crystal  symmetry  system  method  remark  result
monoclinic hafnia  -  silicon on the hafnium site next to an oxygen interstitial (Si_Hf–Oᵢ), charge -1, spin 1/2, about C1 symmetry, nucleus: Hf with 7 O at 2.04 to 2.27 Å, 2.14 Å from the atom with the most spin  PBEsol on HSE06 geometries  this charge is never the stable one  Voronoi spin population of the atom -0.005 electrons
zinc-blende SiGe  F-43m  interstitial Si, an ordered alloy, charge +1, spin 1/2, about C1 symmetry, nucleus: Si with 4 Si at 2.34 to 2.41 Å and 1 Ge at 2.74 Å, part of the defect, 2.41 Å from the atom with the most spin  HSE06  this charge is never the stable one; sensitive to the k-mesh  Voronoi spin population of the atom 0.010 electrons; site-projected net spin of s character (PAW sphere) -0.001 electrons; p contribution to the site's PAW-sphere spin magnetisation -0.005 electrons; d-projected spin magnetization within the atom's PAW sphere 0.004 electrons
4H-silicon carbide  P6₃mc  iron on the silicon site (Fe_Si), 4H polytype, charge +2, spin 1, on the hexagonal site of Si, about C3v symmetry, nucleus: Si with 4 C at 1.87 to 1.92 Å, 3.11 Å from the atom with the most spin, mean of 9 alike  PBEsol on HSE06 geometries  may be spin-contaminated  Voronoi spin population of the atom 0.013 electrons
diamond cubic Si  Fd-3m  interstitial Tc, charge -1, spin 1, about Td symmetry, nucleus: Si with 4 Si at 2.36 Å, 6.08 Å from the atom with the most spin, mean of 24 alike  DD-PBE0 on HSE06 geometries  sensitive to the k-mesh  Voronoi spin population of the atom 0.005 electrons
β-silicon nitride  -  arsenic on the nitrogen site (As_N), charge -1, spin 1/2, on the N site with 3 Si at a mean 1.74 Å, about C1 symmetry, nucleus: Si with 4 N at 1.73 to 1.76 Å, 3.17 Å from the atom with the most spin  PBEsol on HSE06 geometries  this charge is never the stable one  Voronoi spin population of the atom 0.024 electrons
zinc(II) oxide (ZnO)  -  copper on the zinc site next to an oxygen-site vacancy (Cu_Zn–V_O), charge +2, spin 1/2, about Cs symmetry, nucleus: Cu with 3 O at 1.85 to 1.89 Å, part of the defect and with the most spin  PBEsol on HSE06 geometries  -  Voronoi spin population of the atom 0.523 electrons
gallium(III) nitride (GaN)  -  magnesium on the gallium site next to a gallium-site vacancy (Mg_Ga–V_Ga), charge -1, spin 3/2, about C1 symmetry, nucleus: Ga with 4 N at 1.93 to 1.95 Å, 5.15 Å from the atom with the most spin  r2SCAN on HSE06 geometries  -  Voronoi spin population of the atom -0.004 electrons
HZO (HfZrO₄)  Pc  titanium on the hafnium site (Ti_Hf), polar orthorhombic phase, Hf and Zr in alternate (001) planes, charge -1, spin 1/2, about C1 symmetry, nucleus: Zr with 7 O at 2.05 to 2.25 Å, 3.42 Å from the atom with the most spin  DD-PBE0 on HSE06 geometries  -  Voronoi spin population of the atom 0.002 electrons
monoclinic zirconium dioxide  -  silicon on the zirconium site (Si_Zr), charge -1, spin 1/2, about C1 symmetry, nucleus: Si with 3 O at 1.66 to 1.69 Å, part of the defect and with the most spin  DD-PBE0 on HSE06 geometries  -  Voronoi spin population of the atom 0.606 electrons
low quartz (silicon dioxide)  -  arsenic on the silicon site next to an interstitial fluorine atom (As_Si–Fᵢ), charge +1, spin 1/2, about C1 symmetry, nucleus: Si with 4 O at 1.59 to 1.65 Å, 2.88 Å from the atom with the most spin  HSE06  -  Voronoi spin population of the atom 0.001 electrons; site-projected net spin of s character (PAW sphere) -0.001 electrons; p contribution to the site's PAW-sphere spin magnetisation -0.002 electrons; d-projected spin magnetization within the atom's PAW sphere 0.002 electrons
sinoite (disilicon dinitride oxide)  -  nitrogen-site vacancy next to an interstitial hydrogen atom (V_N–Hᵢ), charge -1, spin 1/2, about C1 symmetry, nucleus: Si with 1 O at 1.63 Å and 3 N at 1.72 to 1.73 Å, 3.13 Å from the atom with the most spin  r2SCAN on HSE06 geometries  this charge is never the stable one  Voronoi spin population of the atom 0.016 electrons
hafnon (hafnium orthosilicate)  -  phosphorus on the silicon site (P_Si), charge 0, spin 1/2, about C2 symmetry, nucleus: Hf with 8 O at 2.11 to 2.28 Å, 3.72 Å from the atom with the most spin, mean of 2 alike  r2SCAN on HSE06 geometries  this charge is never the stable one  Voronoi spin population of the atom 0.006 electrons
C  Fd-3m  vacancy of C, charge -2, spin 1, about C3v symmetry, nucleus: C with 4 C at 1.54 to 1.55 Å, 2.45 Å from the atom with the most spin, mean of 6 alike  r2SCAN on HSE06 geometries  -  Voronoi spin population of the atom 0.030 electrons
bixbyite indium(III) oxide  Ia3̄  fluorine on the oxygen site next to magnesium on the indium site (F_O–Mg_In), charge +1, spin 1/2, on the In site with 6 O at a mean 2.18 Å, about C1 symmetry, nucleus: F with 1 Mg at 2.14 Å and 3 In at 2.23 to 2.42 Å, part of the defect, 3.02 Å from the atom with the most spin  PBEsol on HSE06 geometries  -  Voronoi spin population of the atom 0.000 electrons
diamond-cubic Ge  Fd-3m  vacancy of Ge next to a vacancy of Ge, at the measured lattice, charge -3, spin 1/2, about C1 symmetry, nucleus: Ge with 4 Ge at 2.45 to 2.52 Å, 2.52 Å from the atom with the most spin  HSE06  probably depends on the cell's size; sensitive to the k-mesh  Voronoi spin population of the atom 0.053 electrons; site-projected net spin of s character (PAW sphere) 0.006 electrons; p contribution to the site's PAW-sphere spin magnetisation 0.022 electrons; d-projected spin magnetization within the atom's PAW sphere 0.001 electrons